Simulation summary

| formula | system | functional | remark | Ge 3d5/2 binding energy (referenced to the vacuum level of the adsorbate-free surface, calibrated to one measured line) [eV] | XPS chemical shift of Ge 3d5/2 from the substrate component [eV] |
|---|---|---|---|---|---|
| H:Si0.5Ge0.5(100)-(2×1) with both atoms of every dimer singly H-terminated | surface Ge atom (bonded to H and 2 Ge, and to Si of the adsorbate; 0.1 Å above the adsorbate-free surface's top heavy atom) beside reacted SiH2 (inserted into a surface Ge-Si bond), areal coverage of 0.82 per square nanometer | PBEsol ΔSCF on r²SCAN+rVV10 geometries | its lab check passed, but had no case like this; one random arrangement of the alloy; a 3p hole stands in for the 3d one; other products may be lower | 33.92 | 0.23 |
| clean Ge(100)-p(2×2) surface with asymmetric dimers | surface Ge atom (bonded to H and 3 Ge; 0.4 Å below the adsorbate-free surface's top heavy atom) beside reacted HCl (split into Cl (on Ge) and H (on Ge)), areal coverage of 0.78 per square nanometer | PBEsol ΔSCF on r²SCAN+rVV10 geometries | a 3p hole stands in for the 3d one; other products may be lower | 33.99 | 0.17 |